Simulation summary

When CoRh4Ir5 (110) (P4/mmm, No. 123) (film 7.6 angstroms in thickness) is calculated with PET-OMat-S (machine-learned potential), the surface energy is 2.69 J/m².
We ran HSE on the (010) surface of Y2Cu2Ga (C2/c) (10.8 Å film) (remark: doubtful: it includes the strain energy of another functional's geometry) and found that its surface energy is 1.30 J/m².